First-principles data

- AgCuIn4 (space group I422), neutral In vacancy, 24-atom cell, from the pure elements: DFT (PBEsol) formation energy 0.78 eV
- HfZrO4 (space group P21/c), neutral O vacancy (next to 2 Hf and 1 Zr), 36-atom cell, from the pure elements: DFT (PBEsol) (remark: doubtful: it includes the strain energy of another functional's geometry) formation energy 7.10 eV
- Sc2MgO4 (space group Fd-3m), neutral O vacancy, 28-atom cell, from the pure elements: DFT (PBEsol) formation energy 6.74 eV
- monoclinic HfZrTi₂O₈ (space group P2, No. 3), neutral antisite Zr on the Ti sublattice (site 2 of 2), 24-atom cell, from the pure elements: MACE-MPA-0+D3(BJ) (machine-learned potential) formation energy -1.07 eV
- Ba2LaTaO6 (space group R-3), neutral Ba vacancy, 40-atom cell, from the pure elements: DFT (PBE) (remark: doubtful: it includes the strain energy of another functional's geometry) formation energy 7.53 eV
- trigonal Sn₃Ge₅ (space group P3m1, No. 156), neutral missing Sn atom (next to 4 Sn), 32-atom cell, Sn-rich: BLYP (remark: doubtful: it includes the strain energy of another functional's geometry) formation energy -0.55 eV
- monoclinic GeSi₂N₄ (space group Cc, No. 9), neutral missing Ge atom, 28-atom cell, from the pure elements: DFT (PBEsol) formation energy 8.61 eV
- trigonal Ta₃NbSi₄C₈ (space group P3m1, No. 156), neutral missing Ta atom (site 1 of 3), 48-atom cell, from the pure elements: DFT (PBEsol) (remark: doubtful: it includes the strain energy of another functional's geometry) formation energy 4.87 eV
- orthorhombic Pb₃ZrTi₂O₉ (space group Cmm2, No. 35), neutral antisite Zr on the Ti sublattice, 30-atom cell, from the pure elements: MACE-MPA-0 (machine-learned potential) formation energy -0.28 eV
- GeSb2SeTe3, neutral Te-on-Se antisite in a sheet, 28-atom cell, from the pure elements: DFT (PBEsol) (remark: doubtful: it includes the strain energy of another functional's geometry) formation energy 0.27 eV
- trigonal ScCu₂InO₄ (space group P-3m1, No. 164), neutral antisite Sc on the In sublattice, under -1% of biaxial strain in the (0001) plane, 32-atom cell, from the pure elements: vdW-DF-cx (remark: doubtful: it includes the strain energy of another functional's geometry) formation energy -5.15 eV
- trigonal Sn₃Si₈Ge (space group P31m, No. 157), neutral antisite Ge on the Si sublattice (next to 1 Ge, 2 Si and 1 Sn), 36-atom cell, from the pure elements: PET-MAD-S 1.6 (machine-learned potential) formation energy -0.15 eV
- orthorhombic Cd₃ZnS₃Se (space group Ima2, No. 46), neutral interstitial O, 32-atom cell, from the pure elements: DFT-LDA (remark: doubtful: it includes the strain energy of another functional's geometry) formation energy -0.39 eV
- trigonal TaNbC (space group P3m1, No. 156), neutral missing C atom, 27-atom cell, from the pure elements: r2SCAN meta-GGA formation energy 3.21 eV
- orthorhombic beryllium bromide (BeBr₂) (space group Ibam, No. 72), neutral Br interstitial, 30-atom cell, Be-rich: r2SCAN meta-GGA (remark: doubtful: it includes the strain energy of another functional's geometry) formation energy 3.44 eV
- orthorhombic barium metaplumbate (BaPbO₃) (space group Imma, No. 74), neutral missing O atom (5-fold site), 30-atom cell, from the pure elements: SevenNet-l3i5 (machine-learned potential) formation energy 1.25 eV
- monoclinic CdZnO₂ (space group Cm, No. 8), neutral missing Cd atom, under +3% of biaxial strain in the (10-10) plane (on the ordered crystal's own axes), 36-atom cell, from the pure elements: SevenNet-0 (machine-learned potential) formation energy 4.16 eV
- Hf2SnSiO8 (space group I-4m2), neutral Sn-on-Hf antisite (8-fold site), 24-atom cell, from the pure elements: DFT (PBEsol) (remark: doubtful: it includes the strain energy of another functional's geometry) formation energy 6.55 eV
- HfTaNbC3 (space group I4mm), neutral Hf-on-Nb antisite, 30-atom cell, from the pure elements: DFT (PBE) formation energy -0.92 eV
- orthorhombic CdHgZnSe₃ (space group Imm2, No. 44), neutral missing Cd atom, 30-atom cell, from the pure elements: DFT (PBEsol) formation energy 2.86 eV
- monoclinic Ga₂PAs (space group Cm, No. 8), neutral missing P atom (site 1 of 2), 32-atom cell, from the pure elements: r2SCAN meta-GGA formation energy 3.81 eV
- triclinic Ga₄AlPAs₄ (space group P1, No. 1), neutral missing Ga atom (site 3 of 4), 30-atom cell, from the pure elements: MACE-MPA-0 (machine-learned potential) formation energy 2.69 eV
- trigonal Sc₃InAl₂N₆ (space group P3m1, No. 156), neutral missing N atom (site 4 of 6), 48-atom cell, from the pure elements: DFT (PBE) (remark: doubtful: it includes the strain energy of another functional's geometry) formation energy 1.59 eV
- tetragonal KInTe₂ (space group I4/mcm, No. 140), neutral missing Te atom, 32-atom cell, from the pure elements: PBE+D4 (remark: doubtful: it includes the strain energy of another functional's geometry) formation energy 1.99 eV
- rhombohedral molybdenum diboride, neutral interstitial H, 24-atom cell, Mo-rich: SevenNet-l3i5 (machine-learned potential) formation energy 1.39 eV
- orthorhombic GeSiO₄ (space group C222₁, No. 20), neutral antisite Si on the Ge sublattice, 24-atom cell, from the pure elements: r2SCAN meta-GGA (remark: doubtful: it includes the strain energy of another functional's geometry) formation energy -4.00 eV
- cubic ZrAgCu₄ (space group F-43m, No. 216), neutral antisite Cu on the Zr sublattice, 24-atom cell, from the pure elements: DFT (PBEsol) formation energy 2.16 eV
- monoclinic Ni₃Al₅ (space group C2/m, No. 12), neutral missing Al atom (next to 7 Al and 5 Ni), 32-atom cell, Al-rich: DFT-LDA (remark: doubtful: it includes the strain energy of another functional's geometry) formation energy 1.46 eV
- orthorhombic W₃MoS₈ (space group Pmm2, No. 25), neutral interstitial Li, 24-atom cell, from the pure elements: PET-OMat-S (machine-learned potential) (remark: doubtful: it includes the strain energy of another functional's geometry) formation energy -0.98 eV
- trigonal selenium (Se) (space group P3₁21, No. 152), neutral vacancy, 27-atom cell, from the pure elements: DFT-LDA formation energy 1.24 eV
- monoclinic HfZrTi₂N₄ (space group C2/m, No. 12), neutral missing N atom (next to 2 Hf, 3 Ti and 1 Zr), 32-atom cell, from the pure elements: r2SCAN meta-GGA (remark: doubtful) formation energy 3.30 eV
- monoclinic Ga₅Al₂P₂As₅ (space group Cm, No. 8), neutral missing As atom (site 4 of 5), 42-atom cell, from the pure elements: DFT (PBE) formation energy 2.97 eV